First-principles data

(10-10)-oriented InNiTh surface (P-62m), 12.5 Å film
functional: r2SCAN
computed band-gap energy: 0.00 eV